{"compound": "rhombohedral NbS2 (niobium disulfide)", "space_group": "R-3m, #166", "method": "r2SCAN+D3(BJ)", "electronic density of states near the Fermi level (within about 0.2 eV) [states/eV per atom]": 0.612, "⟨vF⟩ [10⁵ m/s]": 4.415}